compound, space group, method, elastic constant C33 [GPa], elastic constant C44 [GPa], Poisson's ratio (Hill average), Vickers hardness (empirical estimate) [GPa], longitudinal speed of sound in a polycrystal [km/s], transverse speed of sound in a polycrystal [km/s]
SnGeSi3, R3m, PBEsol, 153.2, 41.23, 0.255, 6.296, 5.670, 3.250